compound & symmetry & case & theory & remark & result \\
\hline
HZO & Pc & $\mathrm{La_{Hf}}$-$\mathrm{N_{O}}$, polar orthorhombic phase, Hf and Zr in alternate (001) planes, charge +1, spin 1/2, on the O site with 2 Hf and 2 Zr at a mean 2.19 Å, about C1 symmetry, nucleus: Hf with 6 O at 1.97 to 2.27 Å and 1 N at 2.15 Å, 2.15 Å from the atom with the most spin & PBEsol on HSE06 geometries & this charge is never the stable one; the isotropic part lacks core polarization & isotropic hyperfine coupling constant of ¹⁷⁷Hf -8.74 MHz; ¹⁷⁷Hf anisotropic hyperfine parameter b (A∥ = a + 2b) -0.15 MHz \\
SiO2 on Si0.75Ge0.25(001) strained to Si & - & Ge atom (bonded to 3 Si at 2.39 to 2.47 Å; 2.0 Å from the defect's centre; 6.6 Å into the Si0.75Ge0.25 from the interface) at a Ge vacancy (charge -1; spin moment 1 μB; 7.7 Å into the Si0.75Ge0.25 from the interface) in a stack & HSE06 & one small model of the interface; the alloy is an ordered stand-in & ground-state intrinsic atomic orbital charge q$_{IAO}$ of Ge -0.20 e \\
surface reaction Si$_3$H$_8$(a) → SiH$_3$SiHSiH$_3$(a) + H(a) on the Si termination of NbSi$_2$(10$\bar{1}$2) in the presence of 13.7 preadsorbed Si atoms per nm² & - & supercell area of 1.53 nm² & rev-vdW-DF2 & this method missed its lab check on clean surfaces' barriers; the layer has a lower arrangement that the search missed; it binds differently on the clean surface & ΔE$_{TS}$ relative to the clean surface (gas-phase reference for both) 1.31 eV \\
Nb_4 on hydroxylated m-HfO$_2$($\bar{1}$11) (2.3 terminal and 2.3 bridging OH groups per nm²) & - & most stable three-dimensional or standing geometry & r2SCAN+rVV10 & - & d$_{min}$(Nb-Nb) in the cluster 2.48 Å; shortest bond length to surface O 2.11 Å; net Bader charge of the cluster 1.07 e; μ$_{spin}$(cluster), Hirshfeld 0.2 Bohr magnetons; cluster adhesion energy referenced to the unrelaxed gas-phase cluster in its supported shape (positive means bound) 6.17 eV \\
a-SiO$_2$ (4.1 F/nm²) & - & etch step (*O)2SiF2 + HF(g) + NH3(g) → (*O)SiF3 + *OH + NH3(g) (HF breaking the Si-O back bond, with NH3 as the proton's relay; once the site has reacted with 1 HF), site: Si, initial bonds: F 1.56 Å, F 1.57 Å, O 1.60 Å, O 1.60 Å, bond broken: 1.60 Å, cell area: 1.45 nm² & transition-state theory on HSE06-D3(BJ)//r2SCAN+rVV10 & r2SCAN+rVV10 missed its lab check on barriers; one patch of a glass that a learned potential made; one site of one small amorphous model; the products lie above the transition state; the surface is metastable, as it has a lower form & log10(k/s⁻¹) at 25 °C, from an intermediate 10.3; log10(k/s⁻¹) at 250 °C, from an intermediate 11.8 \\
Sr-doped, O-deficient Pca2_1 Hf$_{0.5}$Zr$_{0.5}$O$_2$ with Sr on 3.12% of cation sites and O vacancies on 1.56% (charge-compensating) plus 1.56% (uncompensated) of the O sites & - & zero external stress, random alloy modelled by one Zr$_{16}$Hf$_{15}$SrO$_{62}$ SQS & PBEsol & not checked against measurements & average low-frequency dielectric constant at constant strain 25.6; mean high-frequency relative permittivity 5.49; clamped static relative permittivity along a (long axis) 23.3; static dielectric tensor component ε$_{22}$ at constant strain 27.3; clamped static relative permittivity along the polar axis c 26.3 \\
TiN(111), with a full layer of NH in the places of the next N & - & C atom (bonded to 2 H, C and Al; one of 3 alike) of intact adsorbed AlEt3, coverage 1.08 per nm² & r2SCAN+rVV10 & an idealized termination & bonded C–H distance 1.10 Å; C-C bond distance 1.53 Å; bonded C–Al distance 2.01 Å; vertical distance above the highest heavy atom of the adsorbate-free surface 3.0 Å \\
Σ3 (111)[1$\bar{1}$0] symmetric tilt grain boundary in fcc Ag & - & tension ⊥ GB, T = 0 K, fixed lateral cell, 12-site bicrystal, min. width 2.9 Å, GB–GB distance 14 Å, E$_{cut}$ 450 eV, ε vs. clean bicrystal length, tension > 0 & PBEsol & - & normal stress σ at a strain of 18% 15.5 GPa \\